DFT results

| formula | symmetry | system | method | remark | result |
|---|---|---|---|---|---|
| baddeleyite-type hafnia | - | S_O center, threefold O site, neutral, S relaxed off the site, 1e20 defects/cm³, averaged over directions | HSE06 (partly with r²SCAN force constants) + T-matrix and Boltzmann transport | the same calculation in r2SCAN missed its lab check; the host's anharmonic force constants fit less well than usual | loss of lattice thermal conductivity (LTC) at 300 K 16 %; increase in thermal resistivity at 300 K 14 m K/kW |
| In-Ga-Zn oxide (amorphous, 2:1:2 metal atomic ratio) | - | Zn atom (bonded to 4 O; 3.43 Å from the defect) at an O vacancy holding one H (charge -1; as H on metal; the missing O was bonded to 1 In, 1 Ga and 1 Zn; nearest metals Ga at 1.8 Å, Zn at 2.0 Å, In at 2.5 Å, Zn at 3.0 Å and Zn at 3.3 Å) | HSE06 on r²SCAN geometries | such values missed their lab check; a learned potential made the glass; it may ionize in a larger cell; metals trap two of the electrons, and in HSE06 such forms are almost never as stable as charge +1; includes a lasting rearrangement of the glass | nuclear quadrupole coupling constant C_Q of ⁶⁷Zn 15.5 MHz |
| entrance-channel complex of the gas-phase C₆H₅NH₂ + SiCl(OSiH₃)₃ → HCl + Si(OSiH₃)₃(NHC₆H₅) reaction | - | singlet; second reactant: a molecular model of a chloride; surface modeled: silica | PBE0-D3(BJ)//ωB97X-D3(BJ) | not checked against measurements | enthalpy minus the summed enthalpies of the isolated reactants, all at 298 K -28.6 kJ/mol |
| sinoite (disilicon dinitride oxide) | - | O_N-N_O pair, charge 0, C1 symmetry, local vibrational mode: the 2nd highest of 2, in a phonon gap | RPBE at r²SCAN's lattice | its lab check passed, but had no case like this; may lie within the host's longitudinal optical band | harmonic wavenumber ν̃ 792 cm^-1 |
| Si–Y pair (neutral atoms, isolated) | - | lowest electronic state found | scalar-relativistic r²SCAN | - | HOMO energy at 0.2 Å -1.47 eV; HOMO energy at 0.25 Å -5.68 eV; HOMO energy at 0.3 Å -4.80 eV; HOMO energy at 0.35 Å -3.94 eV; HOMO energy at 0.4 Å -3.31 eV; HOMO energy at 0.45 Å -2.69 eV |
| Al(N(CH₃)₂)Br₂(ad) dissociation to AlBr₂(ad) + N(CH₃)₂(ad) over Al₃Ta(110) (Al termination) | - | - | harmonic transition-state theory on rev-vdW-DF2 | this method missed its lab check on barriers | base-10 logarithm of the forward reaction rate constant in s⁻¹ at 200 °C 2.1; base-10 logarithm of the forward reaction rate constant in s⁻¹ at 300 °C 4.1; base-10 logarithm of the forward reaction rate constant in s⁻¹ at 400 °C 5.5; base-10 logarithm of the per-site reverse rate constant in s⁻¹ at 300 °C and unit coverages 8.5; log₁₀ of the surface reaction probability per collision from the gas phase at 300 °C 0.0 |
| interstitial H in amorphous In-Ga-Zn oxide (In:Ga:Zn = 10:1:1) | - | 177-atom sample no. 3 | r²SCAN | a learned potential made the glass; the activation energy is too high, to judge by measurements | percolation threshold energy for long-range hopping above the most stable site, charge state +1 1.32 eV |
| AlSc | #221 | Clᵢ center, most stable site, Cl next to 2 Al and 4 Sc, Cl taken from HCl with release of H2 | RPBE on rescaled r²SCAN geometries | not checked against measurements | solution energy E_sol excluding zero-point energy 2.17 eV; impurity solution energy after r2SCAN zero-point correction 2.18 eV |
| gas-phase dissociative ionization e⁻ + AlMe2(SiCl3) → AlMe2 + SiCl3⁺ + 2 e⁻ | - | - | PBE0-D3(BJ)//ωB97X-D3(BJ) | not checked against measurements | 0 K thermochemical threshold energy 11.03 eV |
| Ti–Ge pair (neutral atoms, isolated) | - | lowest electronic state found, head-on collision, by centre-of-mass energy | scalar-relativistic CCSD(T) | not checked against measurements | turning-point distance for a collision energy of 3000 eV 0.3691 angstrom |
| amorphous In-Ga-Zn oxide (In:Ga:Zn = 1:4:1) | - | Zn atom (bonded to 4 O at 1.94 to 2.08 Å), defect-free, quenched sample 2 | LAK on r²SCAN geometries | such values missed their lab check; a learned potential made the glass | nuclear quadrupole coupling constant C_Q of ⁶⁷Zn 18.2 MHz |
| gas-phase ion-pair formation e⁻ + Ta(NtBu)F2 → TaF2⁻ + NtBu⁺ (rearranged) + e⁻ | - | - | r²SCAN-D4//ωB97X-D3(BJ) | not checked against measurements; a ground state's spin is unsure | 0 K thermochemical threshold energy 10.71 eV |
| one palladium atom on free-standing monolayer 1H-MoS₂ with a vacancy of one molybdenum and three of its sulfur neighbours (cut from the upper face) | - | where it lands from above | r²SCAN+rVV10 | - | q_Bader(Pd) 0.02 e; Hirshfeld magnetic moment of Pd 0.08 μ_B; net spin magnetization 2 μ_B; shortest Pd-S distance 2.30 angstrom; shortest Pd-Mo distance 2.92 angstrom |
| Br₂ on an initially clean (110) surface of RuAl | - | coverage 1.00 per nm², reacted: split into 2 × Br (on Ru), 1 Br-Br bond opened | r²SCAN+rVV10 | - | q_Bader(adsorbate), summed over its original atoms -0.87 e; adsorbate-induced work-function shift, Δφ 0.06 eV |
| gas-phase reaction GaMe2(OiPr) + H2O → GaMe2(OH) + iPrOH | - | - | PBE0-D3(BJ) | not checked against measurements; the saddle lies below the separated products; the reactants first form a complex; the barrier from the reactants' complex may be much higher | ΔH^‡ at 298 K for one step, referenced to isolated reactants -43.1 kJ/mol; activation entropy at 298 K and 1 bar for a single step, relative to separated reactants -164 J/(mol K) |
| H₂ on an initially clean (111) surface of Cu₂O | - | coverage 0.81 per nm², intact | r²SCAN+rVV10 | distant slab atoms move, so it may depend on the cell's size; the surface is metastable, as it has a lower form | surface deformation energy 0.22 eV; distortion energy of the adsorbate, E_dist,ads 0.09 eV; interaction energy of adsorbate and substrate frozen in their adsorbed geometries -0.74 eV; E_ads,nl (nonlocal dispersion part of the adsorption energy) -0.05 eV; ΔE_ZPE on adsorption 0.13 eV; maximum harmonic frequency of the adsorbate 3291 cm^-1 |
| Si(001)-2×1 with H background coverage around the reaction site and one P atom just beneath that site | - | reaction SiH2Cl2(g) → SiH2Cl* + Cl* (dissociative adsorption) at the two atoms of one dimer (bare Si and bare Si), 2.36 nm² cell | transition-state theory on rev-vdW-DF2//r²SCAN+rVV10 | r2SCAN+rVV10 missed its lab check on barriers; a lower path may exist | log₁₀ of the first-order rate constant for reaction from the adsorbed state, in s⁻¹, at 800 °C 10.7 |
| aqueous [Co(SO₄)(OH)(H₂O)₄]⁻ ion | - | octahedral, quartet, ligand bound by 1 sulfuryl O; ligand, in any protonation state: sulfate | B3LYP-D4/C-PCM with no outer waters | - | bond length from Co to the ligand's sulfuryl O 2.104 Å; cobalt–hydroxide bond length 1.948 angstrom; shortest cobalt–water bond length 2.200 angstrom; longest Co–water bond distance 2.217 angstrom |
| the gas-phase dissociative ionization e⁻ + InMe2(NCO) → InMe(NCO) + CH3⁺ + 2 e⁻ | - | - | r²SCAN-D4//ωB97X-D3(BJ) | not checked against measurements | 0 K thermochemical threshold energy 12.53 eV |
| GeH(SiH₃)₂-SiH₃(aq) | - | before any attack on the bond shown by the dash | B3LYP-D4/C-PCM | - | interatomic distance r(Ge-Si) for the bond to the departing group 2.391 angstrom |
| Al-doped Si₃Ge (P-4m2, 0.694% of Si sites substituted, 2.5×10²⁰ cm⁻³) | - | ordered alloy, periodic array of neutral dopants, site beside 2 Si and 2 Ge, at the undoped r2SCAN lattice, site symmetry mm2, no spin-orbit coupling | r²SCAN | the same calculation in HSE06 missed its lab check; another form is close in energy, and other methods may prefer it | hole optical mass 0.325 mₑ; bare plasma energy 1.03 eV |
| amorphous In-Ga oxide (In:Ga = 1:2) | - | In atom (neighbours O at 2.08, 2.09, 2.14, 2.17, 2.21 and 2.34 Å; nearest metal Ga at 2.85 Å; 5.03 Å from the defect) at an O vacancy (charge +1; the missing O was bonded to 1 In and 3 Ga; nearest metals Ga at 1.8 Å, Ga at 1.8 Å, Ga at 2.3 Å, In at 2.8 Å and Ga at 3.1 Å) | r²SCAN | not checked against measurements; a learned potential made the glass; this method's Ga and In couplings were 30 to 70% too small in two measured radicals; the isotropic part lacks core polarization; this form is never the stable one in HSE06 | ¹¹⁵In isotropic hyperfine coupling constant 120 MHz; principal hyperfine parameter A_ii of ¹¹⁵In (smallest in magnitude) 118 MHz; ¹¹⁵In A-tensor principal value (middle by absolute value) 118 MHz; ¹¹⁵In A-tensor principal value (largest by absolute value) 124 MHz |
| vacuum-separated Hf₀.₅Zr₀.₅O₂ (001) slab containing 4 cation planes and constructed from the tetragonal structure (space group P42/nmc) | - | indexed on a 3.6 × 3.6 × 5.2 Å cell, Hf and Zr in alternate planes, with 2 H2O taken up on each face per 26 Å² cell | r²SCAN+rVV10 | not checked against measurements; it may have no barrier to the lower form; sensitive to the arrangement of H; only metastable | separation of cation layers 1 and 2 (layer 1 at the face with the higher vacuum level) 2.546 angstrom; separation of cation layers 2 and 3 (layer 1 at the face with the higher vacuum level) 2.542 angstrom; separation of cation layers 3 and 4 (layer 1 at the face with the higher vacuum level) 2.552 angstrom |
| gas-phase dissociative ionization e⁻ + AlMe2(CH2tBu) → AlMe2⁺ + CH2tBu + 2 e⁻ | - | - | PBE0-D3(BJ)//ωB97X-D3(BJ) | not checked against measurements | 0 K thermochemical threshold energy 9.41 eV |